First-principles data

SevenNet-l3i5 (machine-learned potential) run on Sr2PbSnO in P4/mmm finished: G_Hill = 17.98 GPa, VRH-averaged elastic modulus E = 47.33 GPa, highest Γ-point phonon frequency of the simulation cell = 241.1 cm⁻¹, VRH Poisson's ratio = 0.317, isotropic aggregate VP = 3.250 km s⁻¹, transverse elastic wave velocity in the polycrystal = 1.684 km s⁻¹
PBEsol run on orthorhombic YScO₃ in Pmn2₁ finished: G_Hill = 64.27 GPa, VRH-averaged elastic modulus E = 169.9 GPa, excess enthalpy over a mechanical mixture of Pnma Sc₂O₃ and Pnma Y₂O₃ = 33.20 meV atom⁻¹, VRH Poisson's ratio = 0.322, isotropic aggregate VP = 6.800 km s⁻¹, transverse elastic wave velocity in the polycrystal = 3.488 km s⁻¹
PET-OMat-S (machine-learned potential) run on BaCaCdSb2 in Cmc21 finished: G_Hill = 20.45 GPa, VRH-averaged elastic modulus E = 50.90 GPa, VRH Poisson's ratio = 0.245, isotropic aggregate VP = 3.405 km s⁻¹, transverse elastic wave velocity in the polycrystal = 1.980 km s⁻¹, θD from the mean sound velocity = 202.0 K
MACE-MPA-0 (machine-learned potential) run on orthorhombic ScNi₂Pt₂Au in Imm2 finished: G_Hill = 66.47 GPa, VRH-averaged elastic modulus E = 175.5 GPa, highest Γ-point phonon frequency of the simulation cell = 270.6 cm⁻¹, VRH Poisson's ratio = 0.320, isotropic aggregate VP = 4.312 km s⁻¹, transverse elastic wave velocity in the polycrystal = 2.218 km s⁻¹
PET-OMat-S (machine-learned potential) run on Ba2Au5As3 in P-4m2 finished: G_Hill = 16.87 GPa, VRH-averaged elastic modulus E = 46.44 GPa, C11 = 97.04 GPa, C12 = 41.13 GPa, C13 = 49.28 GPa, C33 = 89.29 GPa
MACE-MPA-0 (machine-learned potential) run on monoclinic Cs₂In₂As₂O in C2/m finished: G_Hill = 14.74 GPa, VRH-averaged elastic modulus E = 36.73 GPa, VRH Poisson's ratio = 0.246, isotropic aggregate VP = 2.923 km s⁻¹, transverse elastic wave velocity in the polycrystal = 1.696 km s⁻¹, θD from the mean sound velocity = 179.1 K
PET-OMat-S (machine-learned potential) run on rhombohedral Ca₄La in R-3m finished: G_Hill = 8.57 GPa, VRH-averaged elastic modulus E = 22.14 GPa, C11 = 33.26 GPa, C12 = 11.39 GPa, C13 = 8.01 GPa, C33 = 37.95 GPa
PET-OMAD-S (machine-learned potential) run on hexagonal Ru₃Ga in P6₃/mmc (remark: doubtful: the cell is unstable against strain in DFT) finished: G_Hill = 80.77 GPa, VRH-averaged elastic modulus E = 220.7 GPa, C11 = 380.5 GPa, C12 = 234.5 GPa, C13 = 205.4 GPa, C33 = 416.9 GPa
PET-MAD-S 1.6 (machine-learned potential) run on tetragonal YRhBi₂ in P4/nmm finished: G_Hill = 23.26 GPa, VRH-averaged elastic modulus E = 62.33 GPa, C11 = 98.34 GPa, C12 = 56.00 GPa, C13 = 45.09 GPa, C33 = 95.82 GPa
PET-OMat-S (machine-learned potential) run on trigonal MgLaNi₂P₂ in P-3m1 finished: G_Hill = 57.23 GPa, VRH-averaged elastic modulus E = 146.2 GPa, C11 = 227.1 GPa, C12 = 69.94 GPa, C13 = 80.52 GPa, C33 = 116.2 GPa
PET-OMat-S (machine-learned potential) run on hexagonal Sc₂RhGa₃ in P6₃/mmc finished: G_Hill = 60.59 GPa, VRH-averaged elastic modulus E = 152.5 GPa, C11 = 168.3 GPa, C12 = 65.55 GPa, C13 = 72.88 GPa, C33 = 191.7 GPa
rev-vdW-DF2 run on rhombohedral W₂S₃Se in R3m finished: G_Hill = 40.13 GPa, VRH-averaged elastic modulus E = 97.52 GPa, VRH Poisson's ratio = 0.215
MACE-MPA-0 (machine-learned potential) run on tetragonal Ta₂RuPt in I4/mmm finished: G_Hill = 82.32 GPa, VRH-averaged elastic modulus E = 222.4 GPa, C11 = 308.4 GPa, C12 = 235.8 GPa, C13 = 189.7 GPa, C33 = 393.9 GPa
PET-OMat-S (machine-learned potential) run on Sc2IrNi2Pt in C2/m finished: G_Hill = 71.59 GPa, VRH-averaged elastic modulus E = 187.9 GPa, highest Γ-point phonon frequency of the simulation cell = 314.1 cm⁻¹, VRH Poisson's ratio = 0.312, isotropic aggregate VP = 4.959 km s⁻¹, transverse elastic wave velocity in the polycrystal = 2.589 km s⁻¹
MACE-MPA-0 (machine-learned potential) run on monoclinic Pd₆ZnIn₅ in C2/m finished: G_Hill = 22.81 GPa, VRH-averaged elastic modulus E = 63.97 GPa, VRH Poisson's ratio = 0.402, isotropic aggregate VP = 3.699 km s⁻¹, transverse elastic wave velocity in the polycrystal = 1.494 km s⁻¹, θD from the mean sound velocity = 194.7 K
PET-MAD-S 1.6 (machine-learned potential) run on tetragonal Fr₂NiF₄ in I4/mmm finished: G_Hill = 6.24 GPa, VRH-averaged elastic modulus E = 17.04 GPa, C11 = 23.72 GPa, C12 = 18.07 GPa, C13 = 17.78 GPa, C33 = 41.88 GPa
EAM (force field) run on tetragonal ZrTi₇Au₂Ag₂ in I4mm (remark: doubtful: it relaxed to a cell whose proportions differ from the given one's by over 8%) finished: G_Hill = 27.00 GPa, VRH-averaged elastic modulus E = 74.59 GPa, highest Γ-point phonon frequency of the simulation cell = 253.7 cm⁻¹, excess enthalpy over a mechanical mixture of P4/mmm Zr₄AuAg and P4/mmm Ti₄AuAg = -11.9 meV atom⁻¹, VRH Poisson's ratio = 0.381, isotropic aggregate VP = 4.254 km s⁻¹
PET-OMAD-S (machine-learned potential) run on orthorhombic HfTi₂Cu₄Si₄ in Imm2 finished: G_Hill = 73.28 GPa, VRH-averaged elastic modulus E = 188.1 GPa, highest Γ-point phonon frequency of the simulation cell = 415.8 cm⁻¹, excess enthalpy over a mechanical mixture of Immm Hf₃Cu₄Si₄ and Immm Ti₃Cu₄Si₄ = 9.507 meV atom⁻¹, VRH Poisson's ratio = 0.284, isotropic aggregate VP = 5.867 km s⁻¹
PET-MAD-S 1.6 (machine-learned potential) run on Y4TeSSe4 in Cm finished: G_Hill = 28.91 GPa, VRH-averaged elastic modulus E = 70.30 GPa, highest Γ-point phonon frequency of the simulation cell = 255.0 cm⁻¹, excess enthalpy over a mechanical mixture of C2/m Y₂SSe₂ and C2/m Y₂TeSe₂ = -0.209 meV atom⁻¹, VRH Poisson's ratio = 0.216, isotropic aggregate VP = 4.110 km s⁻¹
PET-OMAD-S (machine-learned potential) run on tetragonal Pd₂Ag₂Al in I4/mmm finished: G_Hill = 49.00 GPa, VRH-averaged elastic modulus E = 131.5 GPa, C11 = 200.0 GPa, C12 = 94.02 GPa, C13 = 122.5 GPa, C33 = 169.2 GPa
PBEsol run on monoclinic Cu₃ScIn₂O₆ in C2/m finished: G_Hill = 37.72 GPa, VRH-averaged elastic modulus E = 103.7 GPa, highest Γ-point phonon frequency of the simulation cell = 665.0 cm⁻¹, excess enthalpy over a mechanical mixture of R-3m CuInO₂ and R-3m CuScO₂ = 22.63 meV atom⁻¹, VRH Poisson's ratio = 0.374, isotropic aggregate VP = 5.673 km s⁻¹
PET-OMAD-S (machine-learned potential) run on monoclinic Hf₂TaNb₃W₂Si₄ in Pm finished: G_Hill = 82.52 GPa, VRH-averaged elastic modulus E = 214.0 GPa, highest Γ-point phonon frequency of the simulation cell = 385.6 cm⁻¹, excess enthalpy over a mechanical mixture of Fmm2 HfTa₂WSi₂ and Fmm2 HfNb₂WSi₂ = 0.008 meV atom⁻¹, VRH Poisson's ratio = 0.297, isotropic aggregate VP = 5.045 km s⁻¹
MACE-MPA-0 (machine-learned potential) run on rhombohedral Rb₃K₂LiBi₂ in R-3m finished: G_Hill = 5.08 GPa, VRH-averaged elastic modulus E = 13.41 GPa, C11 = 21.44 GPa, C12 = 9.50 GPa, C13 = 4.50 GPa, C33 = 32.11 GPa
PBEsol run on CdTiTeO6 in P312 finished: G_Hill = 47.01 GPa, VRH-averaged elastic modulus E = 125.1 GPa, C11 = 255.2 GPa, C12 = 137.8 GPa, C13 = 70.58 GPa
PET-OMAD-S (machine-learned potential) run on trigonal SrPtWO₆ in P312 finished: G_Hill = 37.33 GPa, VRH-averaged elastic modulus E = 99.87 GPa, C11 = 181.0 GPa, C12 = 98.24 GPa, C13 = 75.21 GPa, C33 = 109.5 GPa
r2SCAN run on orthorhombic Rb₂Na₄AsP in Pmm2 finished: G_Hill = 9.28 GPa, VRH-averaged elastic modulus E = 23.40 GPa, highest Γ-point phonon frequency of the simulation cell = 224.1 cm⁻¹, excess enthalpy over a mechanical mixture of Pmmn RbNa₂P and Pmmn RbNa₂As = 0.787 meV atom⁻¹, VRH Poisson's ratio = 0.261, isotropic aggregate VP = 3.399 km s⁻¹
PET-OMAD-S (machine-learned potential) run on monoclinic Pd₈AgZn₂ in C2/m finished: G_Hill = 53.72 GPa, VRH-averaged elastic modulus E = 145.9 GPa, VRH Poisson's ratio = 0.358, isotropic aggregate VP = 4.618 km s⁻¹, transverse elastic wave velocity in the polycrystal = 2.172 km s⁻¹, θD from the mean sound velocity = 298.8 K
PET-OMat-S (machine-learned potential) run on MnPtCu2 in I4/mmm finished: G_Hill = 60.91 GPa, VRH-averaged elastic modulus E = 160.6 GPa, C11 = 198.4 GPa, C12 = 130.1 GPa, C13 = 120.2 GPa, C33 = 189.0 GPa
PBEsol run on ScGe2TaO8 in I-4m2 finished: G_Hill = 89.02 GPa, VRH-averaged elastic modulus E = 234.4 GPa, C11 = 364.6 GPa, C12 = 89.10 GPa, C13 = 142.6 GPa, C33 = 465.1 GPa
PET-OMat-S (machine-learned potential) run on triclinic Ni₂Cu₁₃ in P-1 finished: G_Hill = 55.44 GPa, VRH-averaged elastic modulus E = 148.3 GPa, VRH Poisson's ratio = 0.337, isotropic aggregate VP = 5.012 km s⁻¹, transverse elastic wave velocity in the polycrystal = 2.483 km s⁻¹, θD from the mean sound velocity = 366.4 K
PET-MAD-S 1.6 (machine-learned potential) run on orthorhombic Ta₂WMo₂ in Fmm2 finished: G_Hill = 81.21 GPa, VRH-averaged elastic modulus E = 211.9 GPa, VRH Poisson's ratio = 0.304, isotropic aggregate VP = 4.422 km s⁻¹, transverse elastic wave velocity in the polycrystal = 2.345 km s⁻¹, θD from the mean sound velocity = 305.9 K
PET-MAD-S 1.6 (machine-learned potential) run on orthorhombic Zr₃RhN in Cmcm finished: G_Hill = 56.30 GPa, VRH-averaged elastic modulus E = 150.1 GPa, VRH Poisson's ratio = 0.333, isotropic aggregate VP = 5.402 km s⁻¹, transverse elastic wave velocity in the polycrystal = 2.703 km s⁻¹, θD from the mean sound velocity = 352.2 K